bare Si(100), with buckled dimers (p(2×2)), N atom (bonded to H and 2 C, and to Si of the surface) of intact adsorbed HNMe2, coverage 0.85 per nm² by r2SCAN on r2SCAN+rVV10 geometries => N Bader charge (ground state) -1.38 e, Bader charge of N with the core hole (hole charge included) -1.31 e, core-hole-induced increase in the adsorbate's Bader electron count (overestimates CT) 0.26
aluminium nitride, vacancy on the aluminum sublattice, q = -3 by r2SCAN => avg. Bader charge (3 N sites, 2.1 Å from defect center) -2.32 e, net Bader charge of one nitrogen atom located 2.4 Å from the centre of the defect -2.35 e, avg. Bader charge (3 Al sites, 3.0 Å from defect center) 2.39 e, avg. Bader charge (9 Al sites, 3.1 Å from defect center) 2.40 e
wurtzite GaN (space group P63mc), Sn on Ga's site next to a vacancy of Ga, charge -2, atom: N with 3 Ga at 1.84 to 1.85 Å, 2.1 Å from the defect by r2SCAN => net Bader charge on N in the ground state -1.58 e, Δq_Bader(N) relative to the pristine bulk 0.03 e
beta-Si3N4 (space group P63/m), interstitial Ag, charge -1 by r2SCAN => avg. Bader charge (4 N sites, 2.9 Å from defect center) -2.31 e, avg. Bader charge (2 N sites, 3.0 Å from defect center) -2.31 e, avg. Bader charge (3 Si sites, 3.1 Å from defect center) 3.08 e, net Bader charge of one nitrogen atom located 4.3 Å from the centre of the defect -2.29 e, avg. Bader charge (2 N sites, 4.7 Å from defect center) -2.31 e, net Bader charge of one nitrogen atom located 5.3 Å from the centre of the defect -2.32 e
clean RuAl(110) surface, N atom (bonded to 2 H and C, and to Ru of the surface) of intact adsorbed MeNH2, adsorption density 1.00 nm⁻² by r2SCAN on r2SCAN+rVV10 geometries => N Bader charge (ground state) -1.14 e, Bader charge of N with the core hole (hole charge included) -1.26 e, core-hole-induced increase in the adsorbate's Bader electron count (overestimates CT) 0.43
sinoite (disilicon dinitride oxide), boron substitutional on silicon, charge -1, atom: N with 1 B at 1.61 Å and 2 Si at 1.71 Å, 1.6 Å from the defect by r2SCAN => net Bader charge on N in the ground state -2.25 e, Δq_Bader(N) relative to the pristine bulk 0.06 e
Ru(0001) with a quarter monolayer of atomic oxygen adsorbed at hcp hollows in a (2×2) arrangement, N atom (in C2H6N; bonded to 2 C, and to Ru of the surface) of reacted Sn(NMe2)4 (split into C6H18N3Sn (on Ru) and C2H6N (on Ru)), adsorption density 0.99 nm⁻² by r2SCAN on r2SCAN+rVV10 geometries (remark: other products may be lower) => N Bader charge (ground state) -1.05 e, Bader charge of N with the core hole (hole charge included) -1.12 e, core-hole-induced increase in the adsorbate's Bader electron count (overestimates CT) 0.82
bare hexagonal La2O3(0001), N atom (in C6H18HfN3; bonded to 2 C and Hf, and to La of the surface) of the adsorbed product of the step Hf(NMe2)4 → Hf(NMe2)3* + NMe2*, coverage 0.83 per nm² by r2SCAN on r2SCAN+rVV10 geometries (remark: the product may have lower forms; a little less sure, as it converged slowly) => Bader charge of N with the core hole (hole charge included) -1.21 e, core-hole-induced increase in the adsorbate's Bader electron count (overestimates CT) 0.20
monoclinic ZrO2 (space group P21/c), N on O's site next to a vacancy of O, charge +1, on the O site with 3 Zr at 2.05 to 2.16 Å and the O site with 4 Zr at 2.15 to 2.27 Å, atom: N with 4 Zr at 2.08 to 2.30 Å and 1 O at 2.67 Å, part of the defect by r2SCAN => net Bader charge on N in the ground state -1.73 e
(101) surface of α-cristobalite SiO2 with a single-silanol density of 4.9 nm⁻², N atom (in CH5AlN; bonded to 2 H and Al; accepting an H bond from O) of the adsorbed product of the step O-AlMe2* + NH3 → O-AlMe(NH2)* + CH4 (earlier: AlMe3 monomer binds at O-H and loses Me as CH4), adsorption density 0.61 nm⁻² by r2SCAN on r2SCAN+rVV10 geometries (remark: the product may have lower forms) => N Bader charge (ground state) -1.56 e, Bader charge of N with the core hole (hole charge included) -1.34 e, core-hole-induced increase in the adsorbate's Bader electron count (overestimates CT) 0.15
monoclinic HfO2(-111) hydroxylated to 2.3 bridged and 2.3 terminal OH groups/nm², N atom (bonded to 2 C and Si; accepting an H bond from O) of intact adsorbed SiH3(NiPr2), adsorption density 0.76 nm⁻² by r2SCAN on r2SCAN+rVV10 geometries => N Bader charge (ground state) -1.50 e, Bader charge of N with the core hole (hole charge included) -1.32 e, core-hole-induced increase in the adsorbate's Bader electron count (overestimates CT) 0.20
bare Pt(111), N atom (in C2H6N; bonded to 2 C, and to 2 Pt of the surface) of the adsorbed product of the step SiMe3(NMe2) → SiMe3* + NMe2*, coverage 0.94 per nm² by r2SCAN on r2SCAN+rVV10 geometries (remark: the program warned about the relaxation's electronic state; the product may have lower forms) => N Bader charge (ground state) -0.95 e, Bader charge of N with the core hole (hole charge included) -1.07 e, core-hole-induced increase in the adsorbate's Bader electron count (overestimates CT) 0.81
fully NH-covered TiN(111), with NH on the N sites that continue the bulk lattice, surface N atom (bonded to H and 3 Ti; level with the surface's top heavy atom; one of 12 alike) by r2SCAN on r2SCAN+rVV10 geometries (remark: an idealized termination) => N Bader charge (ground state) -1.48 e, Bader charge of N with the core hole (hole charge included) -1.33 e
Ir-Al compound IrAl (space group Pm-3m, no. 221), interstitial nitrogen atom, additional low-energy N_i geometry, neighbors Al ×4 and Ir ×2, nearest perfect-crystal Ir site 1.50 Å away by r2SCAN (remark: the real crystal is probably full of vacancies, unlike this ideal one) => net Bader charge of nitrogen -2.00 e, QTAIM atomic basin volume of N 10.4 Å³
gaseous nitrogen trifluoride (NF3), N atom (bonded to 3 F), isolated molecular species by r2SCAN on r2SCAN+rVV10 geometries => N Bader charge (ground state) 0.90 e, Bader charge of N with the core hole (hole charge included) 0.66 e
clean α-Al2O3(0001) surface, N atom (bonded to 2 N, and to Al of the surface) of intact adsorbed benzotriazole, adsorption density 0.73 nm⁻² by r2SCAN on r2SCAN+rVV10 geometries => N Bader charge (ground state) -0.35 e, Bader charge of N with the core hole (hole charge included) -0.55 e, core-hole-induced increase in the adsorbate's Bader electron count (overestimates CT) 0.10
Ge (space group P63/mmc), N on Ge's site at the I3 (T2) stacking fault on (0001), charge +1 by r2SCAN (VASP) (remark: the charge may not stay on the guest) => Bader charge of N at the site nearest the fault plane -1.3 e, minimum N–Ge separation for the site nearest the fault plane 2.122 Å, off-center displacement of N at the site closest to the fault plane 0.02 Å, QTAIM charge of N at a site remote from the fault -1.3 e, distance from N to its nearest Ge neighbor in the bulk-like region far from the fault 2.120 Å, off-center displacement of N far from the fault 0.02 Å
monoclinic HfO2(010) between TiN(001) electrodes, N atom (bonded to 6 Ti at 2.02 to 2.16 Å; 3.4 Å from the defect's centre; 2.1 Å into the electrode from the electrode's outer plane) at interstitial H (3.1 Å into the electrode from the electrode's outer plane) in a stack by r2SCAN (remark: one small model of the interface; the stack has a lower, rebuilt form) => N Bader charge (ground state) -1.83 e
Au (space group Fm-3m), interstitial N at the intrinsic stacking fault on (111) by r2SCAN (VASP) => nitrogen Bader net charge at the most energetically favourable site within the fault -0.7 e, distance from N to its nearest Au neighbour at the most energetically favourable site in the fault 2.070 Å, QTAIM charge of N at a site remote from the fault -0.7 e, distance from N to its nearest Au neighbor in the bulk-like region far from the fault 2.071 Å, relaxation volume at a bulk-like site far from the fault plane 13.8 Å³
bare Cu(111) surface, N atom (bonded to 2 H, and to 2 Cu of the surface) of intact adsorbed NH2, adsorption density 1.14 nm⁻² by r2SCAN on r2SCAN+rVV10 geometries => N Bader charge (ground state) -1.25 e, Bader charge of N with the core hole (hole charge included) -1.24 e, core-hole-induced increase in the adsorbate's Bader electron count (overestimates CT) 0.55
clean NiAl(110) surface, N atom (bonded to 2 C and Sn, and to Al of the surface; N-C 1.47 Å, N-Sn 2.45 Å, N-surface Al 1.98 Å; one of 2 alike) of intact adsorbed Sn(NMe2)4, adsorption density 1.08 nm⁻² by r2SCAN on r2SCAN+rVV10 geometries (remark: partly dissociated, with a bond stretched by over 18%) => N Bader charge (ground state) -1.38 e, Bader charge of N with the core hole (hole charge included) -1.28 e, core-hole-induced increase in the adsorbate's Bader electron count (overestimates CT) 0.59, highest minus lowest initial-state N 1s core-level shift (CLS) among like atoms 0.09 eV
bare cubic TaN(100), distorted, surface N atom (bonded to 4 Ta, and to Si of the adsorbate; 0.3 Å above the adsorbate-free surface's top heavy atom) beside reacted SiCl4 (split into Si (on N) and 4 × Cl (on Ta)), coverage 0.65 per nm² by r2SCAN on r2SCAN+rVV10 geometries (remark: the thin slab distorts; the surface is metastable, as it has a lower form; other products may be lower) => N Bader charge (ground state) -1.81 e, Bader charge of N with the core hole (hole charge included) -1.51 e
pristine NiSi(010) in the Pnma setting with b as the smallest lattice parameter, N atom (bonded to H and 2 C, and to Si of the surface) of intact adsorbed HNEt2, adsorption density 0.89 nm⁻² by r2SCAN on r2SCAN+rVV10 geometries (remark: the thin slab distorts; the surface is metastable, as it has a lower form) => N Bader charge (ground state) -1.36 e, Bader charge of N with the core hole (hole charge included) -1.31 e, core-hole-induced increase in the adsorbate's Bader electron count (overestimates CT) 0.38